At the r²SCAN+rVV10 level, Sn₃Bi₂ (R-3m) shows a crystallographic density D_x of 7.12 g/cm^3, a formation energy with respect to competing phases of 42 meV atom⁻¹, a cohesive energy of 3.06 eV per atom and an electronic DOS g(E_F) of 0.08 per eV per atom.

At the r²SCAN level, Ba₂SnMo₂O₁₀ (P-1) (nonmagnetic calculation) shows a crystallographic density D_x of 4.77 g/cm^3 and a cohesive energy of 5.61 eV per atom.

At the r²SCAN level, LiFeAl₃As₄ (R3m) shows a crystallographic density D_x of 3.92 g/cm^3, a formation energy with respect to competing phases of 113 meV atom⁻¹ and a cohesive energy of 3.63 eV per atom.

At the r²SCAN level, Li₅Fe₃Co₂RuAs₆ (Pmm2) shows a crystallographic density D_x of 5.24 g/cm^3, a formation energy with respect to competing phases of 76 meV atom⁻¹, a cohesive energy of 3.66 eV per atom and an electronic DOS g(E_F) of 0.20 per eV per atom.

According to r²SCAN+U+rVV10, Co2ClF3 (P-1) has a crystallographic density D_x of 4.14 g/cm^3 and a formation energy with respect to competing phases of 34 meV atom⁻¹.

At the r²SCAN level, YFeOs (Cmcm) shows a crystallographic density D_x of 10.66 g/cm^3, a formation energy with respect to competing phases of 29 meV atom⁻¹, a cohesive energy of 5.84 eV per atom and an electronic DOS g(E_F) of 0.60 per eV per atom.

According to r²SCAN, CuBS₂ (R3m) has a crystallographic density D_x of 4.32 g/cm^3, a formation energy with respect to competing phases of 688 meV atom⁻¹, a cohesive energy of 3.76 eV per atom and an electronic DOS g(E_F) of 0.18 per eV per atom.

According to r²SCAN, Sr7Tc8O24 (P-4m2) has a crystallographic density D_x of 6.08 g/cm^3, a formation energy with respect to competing phases of 16 meV atom⁻¹, a cohesive energy of 5.68 eV per atom and an electronic DOS g(E_F) of 0.43 per eV per atom.